Calculated properties

HSE predicts that CuAgIn2Te4 in Pm (remark: doubtful: it includes the strain energy of another functional's geometry) has an energy of mixing from CuInTe2 and AgInTe2 in the R3m structure of 1.032 meV/atom.